Computed values

formula  symmetry  system  method  work function [eV]
monoclinic praseodymium ruthenium iodide Pr3RuI3 (100)  P2_1/m  I-terminated, with I and Pr beneath  r²SCAN+rVV10  3.49